Computed values

cubic ScTaMo₄ (F4̄3m) was studied in optB88-vdW, where its average volume per atom equals 17 A^3/atom. Within r²SCAN, rhombohedral CaHg₂Zn₂Te₅ (R3m) is found to have a theoretical minimum direct band gap of 0.643 eV. tetragonal BaNi₂P₂ (I4/mmm) (at a pressure of 4.5 GPa) was studied in AM05 (remark: without LO-TO splitting), where its highest phonon wavenumber at q = 0 (without LO–TO splitting) equals 368 1/cm. triclinic Cu₃Ag₃O₂ (P1) was studied in optB88-vdW, where its D(E) averaged from about 0.4 eV below to about 0.4 eV above E_F equals 0.296 states/eV per atom and its ΔE_mix vs. P3̄1m Ag₃O and P3̄1m Cu₃O equals 24.27 meV/atom.